At the r2SCAN level, the MgLaNi2Si2 (11-20) surface (space group P-3m1, trigonal) (slab thickness = 6.1 Å) shows a surface formation energy of 1.43 J m⁻².
According to r2SCAN, the Sc3Ru2IrAl3 (10-10) surface (space group P-62m, hexagonal) (slab thickness = 11.7 Å) has a surface formation energy of 1.68 J m⁻².
According to WC, the SrMg3SnN4 (010) surface (space group Cm, monoclinic) (slab thickness = 6.9 Å) (remark: doubtful: it includes the strain energy of another functional's geometry) has a surface formation energy of 1.57 J m⁻².
According to MS-PBEl, the YSc2N3 (100) surface (space group P4/nmm, tetragonal) (slab thickness = 6.5 Å) (remark: doubtful: it includes the strain energy of another functional's geometry) has a surface formation energy of 2.21 J m⁻².
According to WC, the Ti5AlPb2 (101) surface (space group I4/mcm, tetragonal) (slab thickness = 6.9 Å) (remark: doubtful: it includes the strain energy of another functional's geometry) has a surface formation energy of 1.76 J m⁻².
According to r2SCAN+rVV10, the (0001) surface of Ti2Ni2Zn3 (space group R-3m) (12.4 Å film) has a surface formation energy of 1.57 J m⁻².
According to r2SCAN+D3(BJ)-ATM, the (101) surface of Hf2CN (space group I41/amd) (8.1 Å film) has a surface formation energy of 2.63 J m⁻².
According to PBEsol, the Sr3Ca4Zn (110) surface (space group P4/mmm, tetragonal) (slab thickness = 13.7 Å) has a surface formation energy of 0.46 J m⁻².